Simulation summary

Crystal & System & Theory & Remark & Isotropic C-13 hyperfine coupling of the atom with the most spin (charge state +1) [MHz] \\
\hline
regular C-C bond with added 2 H near the interface of SiO2 on the polar faces of 4H-SiC (model 4) & depth 1.1 Å in the 4H-SiC, SiO$_{2}$ on Si-face (0001), interface 1 & HSE06 hybrid DFT & one site in one model; this method missed its lab check & 104.7 \\